Simulation summary

- Bi3Sn2Ag (Cc): HSE06 formation energy 0.12 eV/atom
- ZrAgYS4 (Imma): PBEsol formation energy -1.48 eV/atom
- MoW4NbC6 (P-6m2): PET-OMat-S (machine-learned potential) formation energy -0.19 eV/atom
- YNbO4 (yttrium orthoniobate) (P2/c): LDA (remark: doubtful: it includes the strain energy of another functional's geometry) formation energy -3.60 eV/atom
- Al2Y6C (Fm-3m): PBEsol formation energy -0.35 eV/atom
- HfRbCsCl4Br2 (I-4m2): HSE06 formation energy -2.07 eV/atom
- PdTi2ZrO (I4/mcm): r2SCAN formation energy -1.45 eV/atom
- Cs3WO3F3 (R3): HSE06 formation energy -2.57 eV/atom
- La2SbAs (R-3m): rMS-RPBEl formation energy -1.45 eV/atom
- GaSiS (R-3m): optB88-vdW formation energy -0.52 eV/atom
- LuIr (P63/mmc): PET-OMat-S (machine-learned potential) formation energy -0.79 eV/atom; vs measured: LuIr (Pm-3m): formation enthalpy = -171 kJ/mol (298 K, high temperature calorimetry)
- AlInBP3 (P3m1): MS2 (remark: doubtful: it includes the strain energy of another functional's geometry) formation energy -0.16 eV/atom